Computed values

Task: estimate the optB86b-vdW result for a 5-layer stack of InSe in AbbA BccB AbbA BccB CaaC stacking (registry given bottom first, anions in caps) (remark: not checked against measurements; sensitive to the choice of valence shells).
Answer: van der Waals gap between the facing atomic planes of layers 1 and 2 from the bottom 3.010 Å, van der Waals gap between the facing atomic planes of layers 2 and 3 from the bottom 3.008 Å, van der Waals gap between the facing atomic planes of layers 3 and 4 from the bottom 3.009 Å and van der Waals gap between the facing atomic planes of layers 4 and 5 from the bottom 3.011 Å

Q: What does ωB97M-V/SMD//B3LYP-D4 give for the intermediate in the aqueous oxidation of the Ge-Ge bond of GeH(OH)2-GeH3 (a cluster model of germanium) by H2O2 with HCl (3 further explicit waters, etchant at 1 mol/L, its parts already together, multistep oxidation; at this point: adduct)?
A: The Wiberg bond order between the central Ge and the leaving Ge is 0.94, the IAO charge on the central Ge atom is 0.98 e and the leaving-germanium IAO charge is 0.31 e.

Task: estimate the HSE06 on r2SCAN geometries result for Y substituting for Ga at an undissociated basal screw dislocation in GaN [P63mc] (Burgers vector 1/3⟨11-20⟩, line along ⟨11-20⟩, core structure: shuffle set, in the middle of a six-membered ring, one defect per 12.7 Å of line) (remark: the same calculation in r2SCAN missed its lab check in Si).
Answer: defect–dislocation interaction energy, attraction counted as positive, Fermi energy 0.16 eV above the valence band edge 1.72 eV and defect–dislocation interaction energy, attraction counted as positive, Fermi energy 2.98 eV above the valence band edge 1.72 eV

Task: estimate the r2SCAN ΔSCF result for a Pb substitutional on Mg in MgO [Fm-3m] (charge 0, atom: O with 5 Mg at 1.95 to 2.16 Å and 1 Pb at 2.34 Å, 2.3 Å from the defect) (remark: such values missed their lab check).
Answer: O 1s XPS chemical shift relative to the defect-free host -0.57 eV, initial-state term of ΔEB(O 1s) (defective minus perfect crystal) -0.11 eV and final-state relaxation contribution to the O 1s BE shift from the perfect-lattice value -0.46 eV

Q: What does transition-state theory on r2SCAN+rVV10 give for one Ne atom in amorphous phase of InGaZnO4 (at one cell's bottleneck, in a ring of 2 Ga, 2 In, 1 Zn and 5 O atoms, centred 1.46 Å from the nearest atom of the undisturbed glass, closest contact Ne to O 2.22 Å) (remark: not checked against measurements; a learned potential made the glass; bonds of the glass change; the top is approximate, as no saddle converged; uncertain by an order of magnitude or more; a real film may be far more permeable)?
A: The log₁₀ gas permeability in mol·m/(m²·s·Pa), that cell, dilute limit, 25 °C is -55.4, the log₁₀ gas permeability in mol·m/(m²·s·Pa), that cell, dilute limit, 200 °C is -40.1 and the log₁₀ gas permeability in mol·m/(m²·s·Pa), that cell, dilute limit, 400 °C is -32.4.

Q: What does HSE06 on r2SCAN geometries give for an O atom (bonded to 1 In, 1 Ga and 1 Zn; 2.58 Å from the defect) at interstitial H (charge -1; as H on metal; nearest metals Ga at 1.6 Å, Zn at 2.7 Å, Ga at 3.1 Å, Ga at 3.2 Å and Zn at 3.3 Å) in amorphous In-Ga-Zn-O (In:Ga:Zn = 1:4:1) (remark: such values missed their lab check; a learned potential made the glass; usually not the lowest form at this charge)?
A: The ¹⁷O quadrupolar coupling constant C_Q is 6.11 MHz.

Task: estimate the HISS result for H interstitial in amorphous In-Sn-Zn-O (In:Sn:Zn = 1:1:1) (remark: a learned potential made the glass; not checked against measurements; leaves out levels buried in the valence band; some of its traps are shallow in r2SCAN, and may ionise in a larger cell).
Answer: standard deviation over sites of the occupied Kohn-Sham defect level, charge -1, hydroxyl beside two trapped electrons 0.59 eV

Q: What does r2SCAN+rVV10 give for zinc blende GaN with Mg on 16.7% of the cation sites and Ge on 16.7% of the cation sites (stress-free, one quasi-random Ga32Mg8Ge8N48 cell)?
A: The effective CN of Ga is 3.9, the average bond distance of Ga to its bonded neighbors is 1.944 Å, the effective CN of Ge is 4.0, the average bond distance of Ge to its bonded neighbors is 1.878 Å, the effective CN of Mg is 4.0 and the average bond distance of Mg to its bonded neighbors is 2.035 Å.